Ti₄C₃ (#166), -3% (101̄0) biaxial strain by DFT (LDA) -> DOS within ~0.2 eV of E_F 0.668 states/eV per atom
fluorite-type nickel disilicide by DFT-PBEsol (remark: without LO-TO splitting) -> highest optical phonon frequency at Γ 331 cm⁻¹